LiFeP in P4/nmm by rev-vdW-DF2 -> energy of formation -0.68 eV/atom
LaBS3 in Pna21 by r2SCAN -> energy of formation -1.56 eV/atom
C15 TaV<sub>2</sub> in Fd-3m by r2SCAN+rVV10 -> energy of formation -0.12 eV/atom
Dy<sub>3</sub>Ga<sub>4</sub> in Immm by r2SCAN -> energy of formation -0.76 eV/atom
HoZnAsO in R-3m by r2SCAN+rVV10 -> energy of formation -2.07 eV/atom
Zr<sub>5</sub>TaN<sub>6</sub> in C2/m by r2SCAN -> energy of formation -1.78 eV/atom
K<sub>3</sub>Ta<sub>3</sub>O<sub>6</sub>(BO<sub>3</sub>)<sub>2</sub> in P-62m by r2SCAN -> energy of formation -2.87 eV/atom
CrRh<sub>3</sub> in P-6m2 by r2SCAN -> energy of formation -0.05 eV/atom
NaIn<sub>2</sub>Sn<sub>3</sub> in P-3m1 by r2SCAN+rVV10 -> energy of formation -0.04 eV/atom
AgCuMgSiTe<sub>4</sub> in I-4 by r2SCAN+rVV10 -> energy of formation -0.30 eV/atom
Ba<sub>4</sub>CaMg<sub>3</sub> in Pmmm by r2SCAN -> energy of formation -0.01 eV/atom
MgAs<sub>2</sub>O<sub>4</sub> in P4<sub>2</sub>/mbc by r2SCAN -> energy of formation -1.82 eV/atom
GaAl<sub>7</sub>N<sub>8</sub> in Cm by r2SCAN -> energy of formation -1.51 eV/atom
Ca<sub>5</sub>Cd<sub>2</sub> in Ibam by r2SCAN -> energy of formation -0.20 eV/atom
NaNiB<sub>3</sub>O<sub>7</sub> in Cmme by r2SCAN+U -> energy of formation -2.12 eV/atom
Mn<sub>2</sub>Pd<sub>5</sub>Zn in Cmmm by r2SCAN -> energy of formation -0.50 eV/atom
Ba<sub>2</sub>Ag<sub>2</sub>HfSe<sub>5</sub> in C2/m by r2SCAN+rVV10 -> energy of formation -1.47 eV/atom
ScIn(BO<sub>3</sub>)<sub>2</sub> in R-3 by HSE06 -> energy of formation -2.66 eV/atom
Co<sub>2</sub>ZnGa in I4/mmm by r2SCAN -> energy of formation -0.07 eV/atom
BaAg2Au3 in P6/mmm by r2SCAN -> energy of formation -0.38 eV/atom
Ti<sub>8</sub>ON<sub>3</sub> in C2/m by r2SCAN -> energy of formation -1.58 eV/atom
CdSb<sub>2</sub>O<sub>6</sub> in P-31m by r2SCAN -> energy of formation -1.54 eV/atom
Sc<sub>5</sub>SnTe<sub>5</sub> in C2/m by r2SCAN+rVV10 -> energy of formation -1.29 eV/atom
beta-MoB in Cmcm by r2SCAN -> energy of formation -0.52 eV/atom; vs experiment: MoB (phase not stated): formation enthalpy = -21 kcal/mol (298 K)
Sc<sub>2</sub>CdC in P6<sub>3</sub>/mmc by r2SCAN -> energy of formation -0.52 eV/atom
Y<sub>3</sub>Te<sub>2</sub>S<sub>2</sub> in C2/m by r2SCAN -> energy of formation -2.01 eV/atom
Cs<sub>6</sub>BaCl<sub>8</sub> in Fm-3m by r2SCAN -> energy of formation -2.37 eV/atom
Y<sub>3</sub>Sn in Pm-3m by PBEsol -> energy of formation -0.47 eV/atom
Sc<sub>2</sub>UO<sub>6</sub> in P4<sub>2</sub>/mnm by HSE06 -> energy of formation -3.55 eV/atom
Mg<sub>2</sub>CdO<sub>3</sub> in Immm by HSE06 -> energy of formation -2.13 eV/atom
Co<sub>7</sub>Pt<sub>3</sub> in C2/m by r2SCAN -> energy of formation -0.08 eV/atom
Al5As3Se2S in Pmm2 by HSE06 -> energy of formation -0.81 eV/atom